Simulation summary

crystal; symmetry; theory; incompressibility [GPa]
AgIn2Ga3S4Se4; P2; PET-OMat-S (machine-learned potential); 32
Ga2AlP2Bi; I-4m2; PET-OMAD-S (machine-learned potential); 63
ScPtAs; F-43m; DFT-LDA; 139
TaGaAl2; I4/mmm; HSE06 hybrid DFT; 144
La2AuAg3; Pmm2; PET-OMat-S (machine-learned potential); 56
Sr2Si2AsP3; C2; DFT (PBEsol); 56
ScZnIn2; P4/mmm; DFT (PBEsol); 76
ordered Mo0.5W0.5Au5; C2/m; DFT (PBEsol); 182
ScCdAu4; F-43m; DFT (PBEsol); 134
Hf2Rh2AsP; P-4m2; optB88-vdW; 157
CoAsTe; Pmn21; SevenNet-0 (machine-learned potential); 94
NiIn2; P4/mmm; SevenNet-0 (machine-learned potential); 88
Mo5W4; P-3m1; DFT (PBEsol); 302
ordered InI0.5Br0.5; P-1; rVV10; 13
BiSb3Te4Br4; Cm; MACE-MPA-0+D3(BJ) (machine-learned potential); 20
Zr3ScAg4; I4mm; DFT (PBEsol); 112
Ca2HgO3; R-3m; SevenNet-0 (machine-learned potential); 78
Zn3HgSe4; Cm; PET-OMat-S+D3(BJ) (machine-learned potential); 58
HgZnSTe; R3m; Stillinger-Weber (force field); 69
KRbTiF4Cl2; Cm; SevenNet-0+D3(BJ) (machine-learned potential); 20
ZrPtIn; P-62m; r2SCAN meta-GGA; 154
Hf3S3SeTe2; P31m; rVV10; 33
V6Mn4CoPd; I4/mmm; PET-OMat-S (machine-learned potential); 204
InMnVBr6; P312; DFT (PBEsol); 18